PBEsol gives In3PAs2 (Pmm2) (ε_biax = -2% in the (001) plane) (remark: without LO-TO splitting) a highest Γ-point phonon frequency of 322 cm-1.